Calculated properties

monoclinic GaAlIn₄As₄Sb₂ in C2, no. 5 by GGA-PBEsol -> In₂AlAs₂Sb–In₂GaAs₂Sb mixing energy (Imm2 endmembers as reference) 0.577 meV per atom